Simulation summary

| Formula | System | Method | Remark | e²qQ/h for ⁶⁹Ga [MHz] | net spin within the atom's Voronoi cell [electrons] |
|---|---|---|---|---|---|
| wurtzite gallium nitride | Fe_Ga–Li_Ga complex, charge -1, spin 3, about Cs symmetry, nucleus: Ga with 4 N at 1.93 to 1.95 Å, 3.19 Å from the atom with the most spin, mean of 2 alike | r2SCAN on HSE06 geometries | a state with opposed spins is lower; not HSE06's ground state | 12.4 | 0.003 |